DFT results

- S substituting for Co at the coincidence interface of B20 CoSi(001) with Ru(0001), one solute atom per 0.96 nm², matched at 5:15 surface cells, rotated by 11.6°, Ru strained by 2.5% and -1.4%: PBEsol (remark: not checked against measurements; an idealized interface, with no sites tried inside the Ru; the interface was relaxed in a higher electronic state; the solute relaxes over 1 Å off that site) segregation energy from a substitutional site in bulk CoSi (negative if bound) (most stable site) -3.51 eV